Simulation summary

| compound | case | theory | remark | log10 of the rate coefficient in 1/s at 200 °C | log10 of the rate coefficient in 1/s at 300 °C | log10 of the rate coefficient in 1/s at 400 °C |
|---|---|---|---|---|---|---|
| diffusion of subsurface P toward the Si/Ti-terminated Ti5Si3(0001) surface | P_sub → P_ads at 2.1 atoms nm⁻², minimum-energy sites, subsurface site taken within the first 2.15 Å | rev-vdW-DF2 + harmonic transition-state theory | not checked against measurements | -16.8 | -11.6 | -8.0 |